PBEsol predicts that cubic PdHfSi in F4̄3m has a crystal density of 9.631 g/cc, a mean NN distance of 2.598 Å, an a-axis lattice constant of 5.999 Å and an average distance from the Si site to its 4 nearest neighbors of 2.598 Å. SCAN gives fcc lanthanum metal in Fm3̄m a density of states within about 0.2 eV of the Fermi energy of 1.702 states/eV per atom and a ⟨vF⟩ of 4.693 10⁵ m/s. HSE06@PBE gives ZnSiN2 in P3m1 a calculated minimum direct band gap of 2.251 eV. PBEsol gives rock-salt MgS in Fm-3m (+3% shear strain between [110] and [001]) a mean NN distance of 2.591 Å, a minimum first-shell distance around Mg of 2.591 Å and a maximum first-shell Mg–neighbour separation r_max of 2.591 Å. r²SCAN predicts that Zr3V in Fm-3m (remark: doubtful: it includes the strain energy of another functional's geometry) has a ΔE_mix vs. Im3̄m V and Im3̄m Zr of 8.025 meV atom⁻¹. PBEsol gives cubic Li₃Na in Fm3̄m a V/N of 24 A^3/atom. PBEsol predicts that cubic diamond (carbon) (-2% biaxial strain in the (001) plane) has a total (electronic + ionic) dielectric constant of 6. In the lab, unstrained C (diamond, Fd-3m) shows a static permittivity of 5.6 (298 K). PBEsol predicts that tetragonal AlCo₂Nb in P4/mmm has a Debye temperature (elastic) of 508.0 K.